DFT results

At the PBEsol level, PtAl₇ [Pmmm] shows a density of 5.140 g/cc, an average distance from each atom to its closest neighbor of 2.730 Å, a length of lattice vector a of 2.862 Å, a lattice parameter b of 3.905 Å, a c-axis length of 11.10 Å and an average distance from the Pt site to its 12 nearest neighbors of 2.772 Å.